{"formula": "baddeleyite (ZrO2)", "case": "Rh on the Zr site, M_tot = 1 μ_B at q = -4, M_tot = 0 μ_B at q = -5, metastable state at q = -4", "xc": "DD-r²SCAN", "remark": "one charge is never the lowest (negative U); it has rearranged away from the named sites; a lower electronic state was found; one vibration describes it poorly; the host also self-traps holes; such values missed their lab check", "full width at half maximum of the emission band at 0 K for hole capture at charge -5 [eV]": 0.39}